Computed values

EAM (force field) run on AuCu5 in Pmmn finished: average volume per atom = 12.6 A^3/atom
GGA-PBEsol run on Sr2CuGe in R3m finished: average volume per atom = 31.7 A^3/atom